Calculated properties

Calculations on K2NaInBr4 [P2/m] with r2SCAN+rVV10 yield a size of the In NMR quadrupolar coupling C_Q of 20.0 MHz and a highest In NQR frequency of 3.29 MHz. With r2SCAN+rVV10, we obtain for C16H13ClOS [Cc] a C11 of 35.5 GPa, a C12 of 4.2 GPa, a C13 of 7.4 GPa, a C22 of 16.1 GPa, a C23 of 9.5 GPa and a C33 of 19.4 GPa. With r2SCAN+rVV10, we obtain for rhombohedral Tl4Y3PaTe8 [R-3m, #166] a partial DOS of Tl 6s states at E_F per eV and Tl atom of 0.001, a partial DOS of Tl 6p states at E_F per eV and Tl atom of 0.017, a partial DOS of Y 4d states at E_F per eV and Y atom of 0.25, a partial DOS of Pa 6d states at E_F per eV and Pa atom of 0.33, a partial DOS of Pa 5f states at E_F per eV and Pa atom of 1.38 and a partial DOS of Te 5s states at E_F per eV and Te atom of 0.002. With r2SCAN+rVV10, we obtain for Pt2GeBi3 [Pm] a mean Bader charge on platinum atoms of -0.87 e, a mean Bader charge on germanium atoms of 0.42 e and a mean Bader charge on bismuth atoms of 0.44 e. With r²SCAN, we obtain for CaVO2(PO4) [P21/c] a size of the V NMR quadrupolar coupling C_Q of 8.90 MHz, a highest V NQR frequency of 1.83 MHz, an EFG tensor eigenvalue V_zz for P of 2.38 ×10²¹ V/m² and a (V_xx − V_yy)/V_zz at the P site of 0.99. Calculations on tetragonal Pd2PtAu9 [P4/mmm, #123] with r²SCAN yield a mean atomic volume of 16.9 Å³/atom. With r2SCAN+U, we obtain for SmCrTeO6 [P-31c] a Sm 5d orbital occupancy per atom of 1.1, a normalized first moment of the occupied Sm 5d projected density of states about the VBM of -3.78 eV, a Cr 3d orbital occupancy per atom of 4.1, a normalized first moment of the occupied Cr 3d projected density of states about the VBM of -1.92 eV, a Te 5s orbital occupancy per atom of 0.7 and a normalized first moment of the occupied Te 5s projected density of states about the VBM of -9.88 eV. Calculations on trigonal NaMgInBr6 [P-31c, #163] with r2SCAN+rVV10 yield an average atomic basin volume of sodium from Bader analysis of 9.8 Å³, an average atomic basin volume of magnesium from Bader analysis of 5.9 Å³, an average atomic basin volume of indium from Bader analysis of 15.0 Å³ and an average atomic basin volume of bromine from Bader analysis of 37.7 Å³. Calculations on orthorhombic Nb14IrGa [Cmmm, #65] with r²SCAN yield a bare conduction-electron plasma energy E_p of 4.69 eV, a lowest of the three principal unscreened plasma energies of 3.97 eV, an energy of the lowest plasmon mode of 11.83 eV, a −ε_1/ε_2 at 633 nm of 0.36, a solar absorptivity of the opaque material of 32 % and a visible light transmittance of a 10 nm film of 18 %. With r²SCAN, we obtain for CuAuZn3 [Cmcm] an average atomic basin volume of copper from Bader analysis of 12.4 Å³, an average atomic basin volume of gold from Bader analysis of 19.9 Å³ and an average atomic basin volume of zinc from Bader analysis of 12.7 Å³. Calculations on trigonal Ti2VCo3 [P-3m1, #164] with r²SCAN yield an EFG tensor eigenvalue V_zz for Ti of 0.29 ×10²¹ V/m², a (V_xx − V_yy)/V_zz at the Ti site of 0.00, a size of the Ti NMR quadrupolar coupling C_Q of 1.71 MHz, a highest Ti NQR frequency of 0.366 MHz, an EFG tensor eigenvalue V_zz for V of -0.43 ×10²¹ V/m² and a (V_xx − V_yy)/V_zz at the V site of 0.00. With r²SCAN, we obtain for Y4PdPt3 [Pm] an interband ε_2 at 0.5 eV of 42, an interband ε_2 at 0.75 eV of 43, an interband ε_2 at 1 eV of 37, an interband ε_2 at 1.25 eV of 25, an interband ε_2 at 1.5 eV of 17 and an interband ε_2 at 2 eV of 12. With HSE06, we obtain for monoclinic NpS2I2 [C2/m, #12] a calculated band gap of 2.03 eV. With r2SCAN+rVV10, we obtain for orthorhombic Fr2TeS2 [Cmc2_1, #36] a density of states effective mass for electrons of 1.4 m₀, an effective DOS N_c (T = 300 K) of 4.1e+19 per cm³, an energy offset of the second conduction band from the first of 0.24 eV, a hole mass of 3.8 m₀, a m_dh* of 5.0 m₀ and an effective density of states at the valence band edge at 300 K of 2.8e+20 per cm³. With r²SCAN, we obtain for orthorhombic Mn5Rh6Sb [Immm, #71] a mean Bader charge on manganese atoms of 0.83 e, a mean Bader charge on rhodium atoms of -0.78 e and a mean Bader charge on antimony atoms of 0.53 e. With r²SCAN, we obtain for NiCu2Al3 [P4/mmm] an average atomic basin volume of nickel from Bader analysis of 18.4 Å³, an average atomic basin volume of copper from Bader analysis of 17.7 Å³ and an average atomic basin volume of aluminum from Bader analysis of 7.1 Å³.